Simulation summary

formula & space group & system & theory & remark & result & experimental value \\
\hline
monoclinic BaMoAsPO$_{8}$ & No. 8 & - & DFT (PBEsol) & - & net magnetic moment μ 0.17 μ_B/atom & - \\
monoclinic Ga$_{5}$AlP$_{6}$ & No. 8 & - & PBEsol+D3 & doubtful: it includes the strain energy of another functional's geometry & formation energy per atom -0.41 eV atom⁻¹ & - \\
monoclinic PdPtTe$_{2}$ & No. 11 & Ag$_{\mathrm{Pt}}$, dopant: Ag, 25% & DFT (PBEsol) & - & density of electronic states g(E) within roughly 0.4 eV on either side of the Fermi level 0.491 states/eV per atom & - \\
monoclinic SnBiSbTe$_{4}$ & No. 12 & nanosheet, layer number N = 1 & DFT (LDA) & - & CBM depth below vacuum 4.56 eV & - \\
cubic Laves phase ZrFe$_{2}$ & - & Cu$_{\mathrm{Fe}}$, on 1 of 16 sublattice sites & optB88-vdW & - & density of electronic states g(E) within roughly 0.4 eV on either side of the Fermi level 1.060 states/eV per atom; spin polarization ratio near the Fermi energy -17.23 %; total magnetic moment per cell 18.84 μB; maximum local spin moment 1.573 μB & - \\
tetragonal BaWO$_{4}$ & No. 141 & (110) surface plane, 5.7 Å thick film & DFT (PBEsol) & - & CBM depth below vacuum 2.49 eV & - \\
TiSiO4 & C2 & - & LAK & - & calculated widest band gap in the vicinity of the Fermi level 4.455 eV; calculated ε(lowest unoccupied) − ε(highest occupied) 4.455 eV & - \\
rhombohedral LiAc$_{4}$HgGe$_{2}$ & No. 166 & Al$_{\mathrm{Hg}}$, on 1 of 4 sublattice sites & DFT (PBEsol) & - & density of electronic states g(E) within roughly 0.4 eV on either side of the Fermi level 0.819 states/eV per atom & - \\
γ-SnF$_{2}$ & - & In$_{\mathrm{Sn}}$, dopant: In, 25% & PBE0@PBE & - & calculated ε(lowest unoccupied) − ε(highest occupied) 2.003 eV; total magnetic moment per cell 1 μB; maximum local spin moment 0.291 μB & - \\
monoclinic Cd$_{2}$Zn$_{3}$S$_{4}$Se & No. 8 & As$_{\mathrm{S}}$ (site 4 of 4), on 1 of 12 sublattice sites & DFT (PBE) & - & a-axis length 6.947 Å; b lattice parameter 4.009 Å; cell parameter along the c axis 16.88 Å; mean dopant-site bond length (CN = 4) 2.438 Å; per-atom volume change ΔV/V$_{0}$ 0.899 % & - \\
trigonal AgIn & No. 156 & (11$\bar{2}$0) surface plane, 7.8 Å thick film & DFT (LDA) & doubtful: it includes the strain energy of another functional's geometry & surface energy 0.66 J/m^2 & - \\
B20 NiSi & P213 & neutral Ni vacancy, 32-atom cell & DFT (PBEsol) & - & density of electronic states g(E) within roughly 0.4 eV on either side of the Fermi level 0.375 states/eV per atom & - \\
trigonal PtCuAl$_{3}$ & No. 156 & (11$\bar{2}$0) surface plane, 4.2 Å thick film & DFT (PBEsol) & - & surface energy 1.42 J/m^2 & - \\
rhombohedral TiNiSi$_{4}$ & No. 166 & (11$\bar{2}$0) surface plane, 5.5 Å thick film & vdW-DF-cx & doubtful: it includes the strain energy of another functional's geometry & surface energy 1.87 J/m^2 & - \\
CuPt-ordered InGaAs$_{2}$ & No. 160 & (11$\bar{2}$0) surface plane, 8.4 Å thick film & DFT (LDA) & - & calculated energy gap 0.92 eV & bulk Ga0.5In0.5As (alloy, F-43m): band gap = 0.81 eV \\
Ti & Fm-3m & - & DFT (r2SCAN) & - & density of electronic states g(E) within roughly 0.2 eV on either side of the Fermi level 1.555 states/eV per atom; ⟨v$_{F}$⟩ 3.516 10⁵ m/s & - \\